First-principles data

At the r2SCAN level, LuScO₃ (#185) shows a n (E ⊥ c) of 1.992 and a refractive index nc (E ∥ c) of 2.052.
According to r²SCAN and r²SCAN+rVV10, BaSrMgAs₂ (#36) has a refractive index na (E ∥ a) of 2.791, a refractive index nb (E ∥ b) of 2.773 and a refractive index nc (E ∥ c) of 2.789.
At the r2SCAN level, Cu₂ZnSiSe₃S (#8) shows a refractive index for light polarized at θ = 84° from z and φ = 180° from x of 2.754, a refractive index nb (E ∥ b) of 2.804 and a refractive index for light polarized at θ = 6° from z and φ = 0° from x of 2.872.
According to r2SCAN, Sr₂MgBiSb (#36) has a refractive index na (E ∥ a) of 3.075, a refractive index nb (E ∥ b) of 3.017 and a refractive index nc (E ∥ c) of 3.002.
At the r2SCAN level, SrCaHf₂O₆ (#26) shows a refractive index na (E ∥ a) of 2.015, a refractive index nb (E ∥ b) of 2.025 and a refractive index nc (E ∥ c) of 2.023.
At the r²SCAN and r²SCAN+rVV10 level, BaSrZnAs₂ (#36) shows a refractive index na (E ∥ a) of 3.093, a refractive index nb (E ∥ b) of 3.057 and a refractive index nc (E ∥ c) of 3.085.
According to r2SCAN, Ba2CaBi2 (Cmc21) has a refractive index na (E ∥ a) of 2.939, a refractive index nb (E ∥ b) of 2.874 and a refractive index nc (E ∥ c) of 2.916.
At the r2SCAN level, La3InS6 (Cmc21) shows a refractive index na (E ∥ a) of 2.399, a refractive index nb (E ∥ b) of 2.381 and a refractive index nc (E ∥ c) of 2.460.
According to r2SCAN, CaAl₂SiO₆ (#9) has a refractive index for light polarized at θ = 69° from z and φ = 180° from x of 1.715, a refractive index nb (E ∥ b) of 1.728 and a refractive index for light polarized at θ = 21° from z and φ = 0° from x of 1.748. Experimentally, CaAl2SiO6 (clinopyroxene, C2/c) has a refractive index of 1.71 (at 589 nm, least principal value).
According to r2SCAN, LiBeSb (#186) has a n (E ⊥ c) of 3.382 and a refractive index nc (E ∥ c) of 3.507.
According to r2SCAN, ZnBeSe2 (Pna21) has a refractive index na (E ∥ a) of 2.419, a refractive index nb (E ∥ b) of 2.443 and a refractive index nc (E ∥ c) of 2.460.